{"formula": "Na₂GeSeCl₂", "sg": "Pmn2₁", "xc": "r2SCAN+rVV10", "smallest splitting between the lowest and next conduction bands near the conduction band minimum [eV]": 0.23, "closest approach in energy of the top valence band to the next lower band around the VBM [eV]": 0.88, "energy separation between the CBM and the opposite-spin conduction band edge [eV]": 0.00, "absolute VBM offset between spin channels [eV]": 0.00, "heavier-carrier mean m* [m_e]": 0.26}